Simulation summary

- InGaZnO4 with an amorphous structure, O atom (of a hydroxyl; neighbours Zn at 1.93 Å (which has 4 O), In at 2.13 Å (6 O), Zn at 2.17 Å (5 O); H at 0.979 Å; 0.98 Å from the defect) at interstitial H (charge +1; as a hydroxyl; nearest metals Zn at 2.2 Å, Zn at 2.4 Å, In at 2.5 Å, Ga at 2.7 Å and Ga at 2.8 Å): LAK on r²SCAN geometries (remark: such values missed their lab check; a learned potential made the glass) NQCC C_Q for ¹⁷O -5.03 MHz, EFG tensor asymmetry 0.49
- amorphous SiO2 with 4.1 Si-CH3 per nm², HfCl4 adsorbed, 1.45 nm² cell: optB88-vdW//r²SCAN+rVV10 (remark: not checked against measurements; one patch of a glass that a learned potential made; the slab may have a lower form) energy change on adsorption of the intact molecule (negative if bound) -0.99 eV
- hydroxyl-terminated monoclinic HfO2(001) with 7.6 bridging OH/nm², loaded with 0.9 HF/nm², lateral cell area of 1.05 nm²: r²SCAN+rVV10 mean atoms-in-molecules (AIM) charge by Bader partitioning for added F with Hf coordination number 1 -0.78 e, d_F-Hf (avg.), added F bound to 1 Hf 1.998 Å
- one adsorbed Ir atom on a (0001)-oriented Ru substrate compressed by 1.5% along both in-plane directions: r²SCAN+rVV10 (remark: this method missed its lab check on metal adatoms) adatom adsorption energy E_ads (gas-phase atom as zero, negative if bound) -5.981 eV